First-principles data

PBE0@PBE predicts that a 2D slab of 1T-HfS2 (thickness of 2 layers) has an ionisation energy of 7.2 eV.